Simulation summary

[PBE0] La4InSbS9 (P41212), on the r2SCAN structure: computed Eg^dir = 3.90 eV [experiment: optical gap = 2.07 eV]